compound; symmetry; method; result
In3Tl3AlAs7; R3m; DFT (r2SCAN); volume 29 Å³ per atom
C5Si2Ta2Ti; P3m1; OFR2; electronic density of states near the Fermi level (within about 0.2 eV) 0.319 states/eV per atom